First-principles data

GeSi7 [C2/m]; DFT (r2SCAN); unit-cell parameter a: 25.33 angstrom; unit cell dimension b: 3.866 angstrom; lattice constant c: 6.691 angstrom; mass density: 2.739 g/cc; nearest-neighbor distance averaged over all atoms: 2.357 angstrom; lattice angle β of the conventional cell: 95.03 degrees
GaIn$_3$Te$_2$Se$_2$ [#156], (0001) plane strained biaxially by -0.8%; PBE+D3(BJ) (remark: doubtful: the gap is so narrow that the bands may be crossed or inverted); calculated energy gap: 0.06 eV
Co$_2$Cs$_3$F$_9$ [#194]; PBE+U; unit-cell parameter a: 6.420 angstrom; lattice constant c: 15.07 angstrom
Ga2AlNAs2 [P3m1]; DFT-PBE; mean atomic volume: 19.0 Å^3/atom
cristobalite-like GeSe$_2$ [#122], ε_[100] = -1.6%, uniaxial; hybrid DFT (HSE06) (remark: doubtful: it includes the strain energy of another functional's geometry); E(ε) − E(0): 2.262 meV per atom
NiPtCoMn [#25], (100) plane strained biaxially by +0.5%; DFT-PBEsol; unit-cell parameter a: 2.634 angstrom; unit cell dimension b: 3.597 angstrom; lattice constant c: 5.212 angstrom; mass density: 12.36 g/cc; nearest-neighbor distance averaged over all atoms: 2.484 angstrom; shortest Ni nearest-neighbour distance: 2.519 angstrom
Al$_4$Ni$_3$ [#12]; DFT (r2SCAN); N(E) within ~0.2 eV of E$_F$: 0.474 states/eV per atom
H$_2$ZrTeO$_6$ [#148]; DFT-PBE; calculated energy gap: 2.50 eV
GeSiO4 [Pmn21]; DFT (LDA); mean atomic volume: 8.4 Å^3/atom
Sc2Se3 [R-3m]; DFT-PBEsol; direction-averaged hole mass m$_h$ (harmonic mean): 0.666 m_0
Ga2AlPAs2 [P3m1], +1% biaxial strain in the (0001) plane, other dimensions held; DFT-PBE; E(ε) − E(0): 2.365 meV per atom; direction-averaged in-plane stress σ$_{ip}$ (positive for tension): 1.632 GPa
Zn$_4$CdS$_5$ [#160], (10-10) plane strained biaxially by -1.2%; DFT-PBE; mean atomic volume: 20.7 Å^3/atom
Nb$_2$AlLaO$_8$ [#8]; DFT-PBE (remark: doubtful); direction-averaged hole mass m$_h$ (harmonic mean): 2.942 m_0
CoFe$_3$Li$_4$O$_8$ [#166], ε_[0001] = +1%, uniaxial; DFT-PBE; N(E) within ~0.4 eV of E$_F$: 0.541 states/eV per atom; spin polarisation in the vicinity of the Fermi level: 1.59 %; highest spin moment of any atom: 3.710 μ_B
GaInN$_2$ [#8], ε_[100] = +0.8%, uniaxial; DFT-PBE; direction-averaged hole mass m$_h$ (harmonic mean): 0.144 m_0; E(ε) − E(0): 0.495 meV per atom; σ (uniaxial, tension positive): 1.517 GPa
BiNiSbTe$_4$, nanosheet; DFT-PBEsol (remark: doubtful); heat of formation: -0.06 eV atom⁻¹